Calculated properties

We ran rev-vdW-DF2 on ordered Ga₀.₅Al₀.₅Te₀.₁₂₅Se₀.₈₇₅ [P3m1] and found that its harmonic mean of the directional hole effective masses is 0.278 mₑ.

When BaMg₂Hg₃O₆ [C2/m] is calculated with DFT (PBEsol), the harmonic mean of the directional hole effective masses is 2.514 mₑ.

We ran r2SCAN+D3(BJ) on C₄H₁₂F₄O₂Se₂Sn₂ [P1̄] and found that its harmonic mean of the directional hole effective masses is 2.296 mₑ.

We ran DFT (r2SCAN) on chalcopyrite AgGaS2 [I-42d] and found that its harmonic mean of the directional hole effective masses is 0.532 mₑ.

When SrAuO2 [C2/m] (-1.5% uniaxial strain along [010], other dimensions held) is calculated with mBJ, the harmonic mean of the directional hole effective masses is 0.824 mₑ.

When C₄H₄N₂O₃ [P1̄] (at p = 1.5 GPa) is calculated with r2SCAN+D3(BJ), the harmonic mean of the directional hole effective masses is 3.301 mₑ.

When ordered Sr₂Zn₀.₅Cd₀.₅Sn₂OS₆ [P4̄] is calculated with hybrid DFT (HSE06) (remark: doubtful), the harmonic mean of the directional hole effective masses is 1.609 mₑ.

We ran r2SCAN+D3(BJ) on K₂SI₃Br₃ [Fmm2] (remark: doubtful) and found that its harmonic mean of the directional hole effective masses is 0.820 mₑ.

When SnAt₂ [R3̄m] is calculated with r2SCAN+rVV10, the harmonic mean of the directional hole effective masses is 0.466 mₑ.

When Ge3Cl8 [F-43c] (at 4 GPa) is calculated with rVV10, the harmonic mean of the directional hole effective masses is 5.611 mₑ.

We ran DFT (PBEsol) on Pb₅CdSeTe₅ [P3m1] (ε_biax = -2.4% in the (0001) plane, all other strains zero) (remark: doubtful: the gap is so narrow that the bands may be inverted) and found that its harmonic mean of the directional hole effective masses is 0.171 mₑ.

When ordered NaIn₀.₅Ga₀.₅Te₂ [Amm2] is calculated with DFT (PBEsol) (remark: doubtful), the harmonic mean of the directional hole effective masses is 0.965 mₑ.